First-principles data

| Compound | Case | Method | Remark | Result |
|---|---|---|---|---|
| zinc-blende GaP | oxygen on the phosphorus site complexed with the hydrogen interstitial, charge +1, spin 1/2, about Cs symmetry, nucleus: P with 4 Ga at 2.34 to 2.36 Å, 2.34 Å from the atom with the most spin | DFT-HSE06 | this charge is never the stable one; the isotropic part lacks core polarization | isotropic hfcc a(³¹P) 44.5 MHz; b(³¹P) (A∥ = a + 2b) 12.6 MHz |
| cleavage of the W–O bond by HBr in water for the WO$_2$(OH)-OWO$_2$OH cluster model of WO$_3$ | route starting with metal binding of the new group, in 1 M pre-associated etchant with 3 extra explicit solvent waters | PBE0-D3(BJ)/SMD//B3LYP-D4 | this method missed its lab check; the change with temperature is unreliable; the metal has fewer neighbors than in many solids, so may react far more easily than its film; the metal may hold too few waters; ωB97M-V's barriers on metals are below measured ones; forms with a further bridge, which can be much lower, were left out | log10 of the reaction rate per bond in 1/s from the Eyring equation at 80 °C with the preassociated etchant complex at 1 M 5.4 |
| 4H-SiC(0001):OH, with a 1:1 ratio of OH to top-layer Si atoms | ordered monolayer of the silanetriol C11H27NO3Si (O-H* + R-Si(OH)3 → O-Si(OH)2R* + H2O, R = 11-aminoundecyl) | rev-vdW-DF2 | not checked against measurements; on the hexagonally stacked one of this polytype's two terraces; the silanes aren't cross-linked; a small difference, which magnifies errors | reaction energy ΔE$_r$ per molecule inserted into the monolayer (from 3.49 to 4.07 molecules/nm², negative if downhill) -1.4 eV; reaction energy ΔE$_r$ per molecule inserted into the monolayer (from 4.07 to 4.88 molecules/nm², negative if downhill) 1.9 eV |
| amorphous In-Zn oxide (In:Zn = 2:1) | O atom (bonded to 3 In; 2.80 Å from the defect) at interstitial H (charge -1; as H on metal; nearest metals In at 1.9 Å, In at 2.0 Å, Zn at 2.5 Å, Zn at 2.8 Å and In at 3.0 Å) | HSE06 on r2SCAN geometries | such values missed their lab check; a learned potential made the glass; usually not the lowest form at this charge | ¹⁷O C_Q 4.48 MHz |